Simulation summary

| crystal | system | method | remark | isotropic part of the hyperfine interaction with cadmium-111 [MHz] | axial hyperfine parameter b of ¹¹¹Cd (defined by A∥ = a + 2b) [MHz] |
|---|---|---|---|---|---|
| 4H-carborundum | point defect Cd_Si, 4H polytype, charge -1, spin 1/2, on the hexagonal site of Si, about C1 symmetry, nucleus: Cd with 4 C at 2.13 to 2.22 Å, part of the defect, 2.22 Å from the atom with the most spin | HSE06 | the isotropic part lacks core polarization | 285 | -77.8 |